Simulation summary

Zn2Cd3S5 (space group Imm2), (100) surface plane, 5.9 Å slab | r2SCAN+D3(BJ) | surface formation energy: 0.64 J m-2
scheelite-type strontium molybdate | r2SCAN+D3(BJ)-ATM | calculated largest gap near EF: 4.160 eV | calculated gap between the highest occupied and lowest unoccupied levels: 4.160 eV
Ti4LaBa3O12 (space group P4/mmm) | r2SCAN+rVV10 | density of states N(E) averaged over approximately EF ± 0.4 eV: 0.196 states/eV per atom
V2Se3 (space group P21/m) | GGA-PBEsol (remark: without LO-TO splitting) | highest optical phonon frequency at Γ: 361 1/cm